DFT results

Crystal & System & Functional & Remark & Result \\
\hline
bare Mo(110) surface & reaction Ru(EtCp)2 → C14H17Ru* + H* (by C-H scission; Ru(EtCp)2 = bis(ethylcyclopentadienyl)ruthenium) at a full inhibitor layer of butylphosphonic acid (bound by BuPO3H2 → PC4H10O3* + ½ H2; 5.9 per nm²), surface cell area 1.54 nm², p = 10 Pa & transition-state theory on r²SCAN+rVV10 & not checked against measurements; a surface atom is drawn up, over an unknown barrier; an inhibitor lifts off the surface, over an unknown barrier; from a constrained structure, not a true saddle; includes a rearrangement of the surface; its electronic state is in doubt; the inhibitors move aside, over an unknown barrier; with estimated vibrations & log10 of the prefactor of the reaction from the adsorbed state in s⁻¹ (250 °C) 12.9; log10 of the rate constant of the reaction from the adsorbed state in s⁻¹ (250 °C) -75.0 \\
H/Si(100)-(2×1) at one H per dimer atom & reaction PCl3 → PCl2* + Cl* (opening one of the surface's Si-Si bonds), surface cell area 1.18 nm², p = 10 Pa & transition-state theory on r²SCAN+rVV10 & this method missed its lab check on sticking probabilities; with estimated vibrations & log10 of the prefactor of the reaction from the adsorbed state in s⁻¹ (250 °C) 11.7; log10 of the rate constant of the reaction from the adsorbed state in s⁻¹ (250 °C) -2.5 \\
amorphous SiO2 with 4.1 OH per nm² & reaction O-H* + RuO4 → O-RuO3(OH)* at a full inhibitor layer of acetic acid (bound by AcOH + OH* → C2H3O2* + H2O; 3.4 per nm²), 1.45 nm² cell, gas at 10 Pa & transition-state theory on r²SCAN+rVV10 & not checked against measurements; one patch of a glass that a learned potential made; the slab has a lower form; with estimated vibrations & log10 of the prefactor of the reaction from the adsorbed state in s⁻¹ (250 °C) 11.2; log10 of the rate constant of the reaction from the adsorbed state in s⁻¹ (250 °C) -4.5 \\
amorphous Si$_3$N$_4$ with 4.3×10¹⁴ cm⁻² NH$_2$ and 4.3×10¹⁴ cm⁻² NH & reaction N-H* + WOCl4 → N-WCl4(OH)*, surface cell area 1.16 nm², p = 10 Pa & transition-state theory on r²SCAN+rVV10 & this method missed its lab check on sticking probabilities; includes a surface proton's move; its edge-sharing tetrahedra may be unusually reactive; one patch of a glass that a learned potential made; other bonds change too; the slab has a lower form & log10 of the prefactor of the reaction from the adsorbed state in s⁻¹ (250 °C) 12.5; log10 of the rate constant of the reaction from the adsorbed state in s⁻¹ (250 °C) 0.5 \\
clean TiN(100) & reaction Mo(C6H6)2 → C12H11Mo* + H* (by C-H scission, on the surface's metal atoms) at a full inhibitor layer of acetic acid (bound by AcOH → C2H3O2* + ½ H2; 5.6 per nm²), surface cell area 1.78 nm², p = 10 Pa & transition-state theory on r²SCAN+rVV10 & not checked against measurements; from a constrained structure, not a true saddle; with estimated vibrations & log10 of the prefactor of the reaction from the adsorbed state in s⁻¹ (250 °C) 12.7; log10 of the rate constant of the reaction from the adsorbed state in s⁻¹ (250 °C) -29.8 \\
hydrogen-terminated 4H-SiC(0001) surface with one H bonded to each topmost Si & reaction Si-H* + SiMe3(NMe2) → Si-NMe2* + SiHMe3 (SiMe3(NMe2) = (dimethylamino)trimethylsilane), surface cell area 0.98 nm², p = 10 Pa & transition-state theory on r²SCAN+rVV10 & this method missed its lab check on sticking probabilities; on the hexagonally stacked one of this polytype's two terraces; with estimated vibrations & log10 of the prefactor of the reaction from the adsorbed state in s⁻¹ (250 °C) 9.9; log10 of the rate constant of the reaction from the adsorbed state in s⁻¹ (250 °C) -23.6 \\
bare W(110) & reaction [C4H12NSi]* + Ta(NMe2)5 → NMe2* + [C4H12NSi]Ta(NMe2)4* (Ta(NMe2)5 = pentakis(dimethylamido)tantalum) at a full inhibitor layer of bis(dimethylamino)dimethylsilane (bound by SiMe2(NMe2)2 → SiC4H12N* + C2H6N*; 1.3 per nm²), 1.48 nm² cell, gas at 10 Pa & transition-state theory on r²SCAN+rVV10 & not checked against measurements; from a constrained structure, not a true saddle; with estimated vibrations & log10 of the prefactor of the reaction from the adsorbed state in s⁻¹ (250 °C) 9.6; log10 of the rate constant of the reaction from the adsorbed state in s⁻¹ (250 °C) -31.3 \\
amorphous TiO2 with 4.1 OH per nm² & reaction O-[C5H13O2Si]* + MoCl5 → O-MoCl4* + [C5H13O2Si]Cl at a full inhibitor layer of trimethoxy(propyl)silane (bound by Si(nPr)(OMe)3 + H* → SiC5H13O2* + CH4O; 2.0 per nm²), 1.46 nm² cell, gas at 10 Pa & transition-state theory on r²SCAN+rVV10 & not checked against measurements; an unconfirmed saddle; one patch of a glass that a learned potential made; with estimated vibrations & log10 of the prefactor of the reaction from the adsorbed state in s⁻¹ (400 °C) 11.2; log10 of the rate constant of the reaction from the adsorbed state in s⁻¹ (400 °C) 0.1 \\
bare Ru(0001) surface & reaction [C5H14NSi]* + HfCpCl3 → Cl* + [C5H14NSi]Hf(C5H5)Cl2* (HfCpCl3 = trichloro(cyclopentadienyl)hafnium) at a full inhibitor layer of (dimethylamino)trimethylsilane (bound by SiMe3(NMe2) → SiC5H14N* + ½ H2; 1.9 per nm²), surface cell area 1.57 nm², p = 10 Pa & transition-state theory on r²SCAN+rVV10 & not checked against measurements; an unconfirmed saddle; with estimated vibrations & log10 of the prefactor of the reaction from the adsorbed state in s⁻¹ (250 °C) 12.5; log10 of the rate constant of the reaction from the adsorbed state in s⁻¹ (250 °C) 2.0 \\
bare tetragonal W2N(001), of the β-Mo2N type & reaction aniline → NHPh* + H* (by N-H scission, on the surface's metal atoms), surface cell area 1.46 nm², p = 10 Pa & transition-state theory on r²SCAN+rVV10 & this method missed its lab check on sticking probabilities; the slab has a lower form; with estimated vibrations & log10 of the prefactor of the reaction from the adsorbed state in s⁻¹ (250 °C) 12.4; log10 of the rate constant of the reaction from the adsorbed state in s⁻¹ (250 °C) 4.8 \\
a-MoO$_3$ with 4.1 OH/nm² (Mo native oxide model) & reaction [C2H3O2]* + Ru(tmm)(CO)3 → [C2H3O2]Ru(tmm)(CO)2* + CO (Ru(tmm)(CO)3 = tricarbonyl(trimethylenemethane)ruthenium) at a full inhibitor layer of acetic acid (bound by AcOH + OH* → C2H3O2* + H2O; 4.1 per nm²), surface cell area 1.46 nm², p = 10 Pa & transition-state theory on r²SCAN+rVV10 & not checked against measurements; a structure isn't fully relaxed; from a constrained structure, not a true saddle; one patch of a glass that a learned potential made; the reference layer relaxed to a lower form; with estimated vibrations & log10 of the prefactor of the reaction from the adsorbed state in s⁻¹ (250 °C) 13.2; log10 of the rate constant of the reaction from the adsorbed state in s⁻¹ (250 °C) -4.0 \\
amorphous Al2O3 with 7.2 OH per nm² & reaction MoCl5 → MoCl4* + Cl* at a full inhibitor layer of hexanethiol (bound by HexSH + OH* → C6H13S* + H2O; 4.5 per nm²), less one molecule per cell,, 1.11 nm² cell, gas at 10 Pa & transition-state theory on r²SCAN+rVV10 & not checked against measurements; one patch of a glass that a learned potential made; the slab has a lower form; the top may be a constrained point on the way into the layer; with estimated vibrations & log10 of the prefactor of the reaction from the adsorbed state in s⁻¹ (400 °C) 10.3; log10 of the rate constant of the reaction from the adsorbed state in s⁻¹ (400 °C) 3.2 \\
hydroxylated monoclinic ZrO2(-111), with 4.5 bridging OH per nm² & reaction [C4H8O]H* + MoO2Cl2 → [C4H8O]MoOCl2(OH)* at a full inhibitor layer of butanal (bound by butanal + H* → C4H9O*; 3.0 per nm²), less one molecule per cell,, 1.33 nm² cell, gas at 10 Pa & transition-state theory on r²SCAN+rVV10 & not checked against measurements; with estimated vibrations & log10 of the prefactor of the reaction from the adsorbed state in s⁻¹ (400 °C) 13.2; log10 of the rate constant of the reaction from the adsorbed state in s⁻¹ (400 °C) -3.8 \\
disordered RuO2 layer on Ru(0001), with 3.8 OH per nm² (a model of ruthenium's native oxide) & reaction [C6H6N]* + Ru(tmm)(CO)3 → [C6H6N]Ru(tmm)(CO)2* + CO (Ru(tmm)(CO)3 = tricarbonyl(trimethylenemethane)ruthenium) at a full inhibitor layer of aniline (bound by aniline + OH* → C6H6N* + H2O; 3.8 per nm²), less one molecule per cell,, 1.57 nm² cell, gas at 10 Pa & transition-state theory on r²SCAN+rVV10 & not checked against measurements; a spectator ligand has slipped on or left its metal; from a constrained structure, not a true saddle; one patch of a glass that a learned potential made; the true top may be higher; with estimated vibrations & log10 of the prefactor of the reaction from the adsorbed state in s⁻¹ (250 °C) 12.4; log10 of the rate constant of the reaction from the adsorbed state in s⁻¹ (250 °C) -14.1 \\
bare Cu(111) & reaction [C6H5S]* + Ru(EtCp)2 → EtCp* + [C6H5S]Ru(EtCp) (Ru(EtCp)2 = bis(ethylcyclopentadienyl)ruthenium) at a full inhibitor layer of benzenethiol (bound by PhSH → C6H5S* + ½ H2; 5.4 per nm²), less one molecule per cell,, 1.48 nm² cell, gas at 10 Pa & transition-state theory on r²SCAN+rVV10 & not checked against measurements; a higher saddle may lie on the way; an inhibitor lifts off the surface, over an unknown barrier; from a constrained structure, not a true saddle; with estimated vibrations & log10 of the prefactor of the reaction from the adsorbed state in s⁻¹ (250 °C) 13.9; log10 of the rate constant of the reaction from the adsorbed state in s⁻¹ (250 °C) -16.2 \\
amorphous HfO$_2$ surface bearing 6.7 OH groups per nm² & reaction O-H* + HfCl4 → O-HfCl3* + HCl at a full inhibitor layer of ethanethiol (bound by EtSH + OH* → C2H5S* + H2O; 3.3 per nm²), less one molecule per cell,, surface cell area 1.19 nm², p = 10 Pa & transition-state theory on r²SCAN+rVV10 & not checked against measurements; one patch of a glass that a learned potential made; with estimated vibrations & log10 of the prefactor of the reaction from the adsorbed state in s⁻¹ (250 °C) 13.1; log10 of the rate constant of the reaction from the adsorbed state in s⁻¹ (250 °C) -2.4 \\